At the MS-B86bl level, Ba3Cu2AgO6 in #12 (remark: doubtful: it includes the strain energy of another functional's geometry) shows an E_form of -1.48 eV atom⁻¹.